{"formula": "interstitial Cu at the SiO₂/Si(001) interface, graded model", "case": "0.84×10¹⁴ per cm²", "xc": "r2SCAN", "remark": "an idealized interface; this method failed its lab check", "E(impurity at interface) − E(impurity in bulk Si) [eV]": 0.02}
{"formula": "ZrSSe/W₀.₇₅Mo₀.₂₅Se₂ heterobilayer", "xc": "r2SCAN+rVV10", "interlayer binding energy [meV/Å^2]": 15.72, "van der Waals gap [Å]": 3.508, "interface dipole barrier [eV]": 0.103}
{"formula": "Co2Si-structured Ni₂Si(101)–Ir(111) interface", "xc": "r2SCAN+rVV10", "remark": "this method failed its lab check", "work of separation W_sep [J/m^2]": 4.60, "work of adhesion (capped at twice the metal surface energy) [J/m^2]": 4.60, "contact angle [deg]": 54}
{"formula": "Pbcn W2C(101) on P-3m1 MgI2(0001)", "xc": "r2SCAN+rVV10", "shortest film–substrate distance [Å]": 2.89, "potential step due to the interface dipole [eV]": 1.27}
{"formula": "SrSi₆N₈(100) [Imm2]/BaZrO₃(100) [Pm3̄m] heterostructure", "xc": "r2SCAN+rVV10 with HSE06 band edges", "Ev(SrSi₆N₈) - Ev(BaZrO₃) [eV]": 0.60, "Ec(SrSi₆N₈) - Ec(BaZrO₃) [eV]": 0.36}
{"formula": "Ag deposited on 6H-SiC(0001̄)", "xc": "r2SCAN", "interfacial energy [J/m^2]": 2.11}
{"formula": "Y₃Ge₅ deposited on AlAs(001)", "xc": "r2SCAN", "interfacial energy [J/m^2]": -0.16}
{"formula": "TaSi₂ deposited on InAs(110)", "xc": "r2SCAN", "interfacial energy [J/m^2]": 1.59}
{"formula": "Ag(001) on O-ended PdCoO2(0001) (delafossite structure)", "xc": "r2SCAN+rVV10", "work of separation W_sep [J/m^2]": 2.63, "work of adhesion (capped at twice the metal surface energy) [J/m^2]": 2.59, "contact angle [deg]": 0, "interlayer distance at the interface [Å]": 2.01}
{"formula": "ZrRh3 on β-Ga2O3(100)", "xc": "r2SCAN with HSE06 band edges", "remark": "this method failed its lab check", "φBn [eV]": 0.24, "φBp [eV]": 3.94}
{"formula": "W(100) [Im3̄m] covered by SiO₂(001) [I4̄2d] (distorted by relaxation)", "xc": "r2SCAN+rVV10", "remark": "this method missed its lab check", "total (electronic + ionic) dielectric constant of the film's bulk phase along the interface normal": 4.02, "clamped-ion bulk permittivity of the film material in the film thickness direction": 2.21}
{"formula": "ZrSiO₄(100) [I4₁/amd] covered by Zr(101̄1) [P6₃/mmc]", "xc": "r2SCAN+rVV10", "shortest film–substrate distance [Å]": 2.27, "potential step due to the interface dipole [eV]": -0.08}
{"formula": "Pb(100) [Fm3̄m] on AlGa₃N₄(010) [Cm] [wurtzite (11-20)]", "xc": "r2SCAN+rVV10 with HSE06 band edges", "remark": "this method failed a lab check: a barrier's change between two metals on one substrate", "φBn [eV]": 1.58, "φBp [eV]": 2.15}
{"formula": "amorphous Sm0.7Sr0.3O1.35 on 4H-SiC", "xc": "r2SCAN", "remark": "a learned potential made the glass", "insulator mass density ρ [g/cm³]": 6.041, "electronic dielectric constant of the gate insulator": 3.680}
{"formula": "Ca₃SnO(100) [Pm3̄m] covered by GeTe(100) [Fm3̄m]", "xc": "r2SCAN+rVV10", "work of separation W_sep [J/m^2]": 0.80, "shortest film–substrate distance [Å]": 1.86, "potential step due to the interface dipole [eV]": 1.82}
{"formula": "Ge/Al₀.₈₇₅Ga₀.₁₂₅As₀.₆₈₇₅P₀.₃₁₂₅ heterostructure, coherently strained to (110)-oriented Ge", "xc": "HSE06 + spin-orbit coupling", "remark": "this method failed a lab check: barrier for electrons", "Ec(Al₀.₈₇₅Ga₀.₁₂₅As₀.₆₈₇₅P₀.₃₁₂₅) - Ec(Ge) [eV]": -0.017}